DFT results

[r2SCAN ΔSCF on r2SCAN+rVV10 geometries] OH-terminated amorphous SiO₂ (4.1 OH nm⁻²), F atom (in FN; bonded to N; accepting an H bond from O) of reacted NF3 (split into FNO (with O from the slab, with no bond to the surface) and 2 × F (on Si)), surface coverage 0.69 nm⁻² (remark: not checked against measurements; one small patch, and a learned potential made the glass; the surface is metastable, as it has a lower form; other products may be lower; less sure, as electrons probably drifted into a level that the hole pulls down): F 1s binding energy shift relative to F bonded to N in gas-phase NF₃ = -4.08 eV, F 1s core-level shift minus its initial-state part, relative to F bonded to N in gas-phase NF₃ = -1.84 eV